Simulation summary

Formula & Symmetry & Case & Functional & Theoretical VBM–CBM gap [eV] \\
\hline
Li$_{2}$TiN$_{2}$ & P$\bar{3}$m1, no. 164 & uniaxial strain ∥ [1$\bar{1}$00]: -1.2% & TASK & 1.4 \\
ReSeTe & P3m1, no. 156 & with the lattice vectors of CrSeTe & HSE03 & 0.0 \\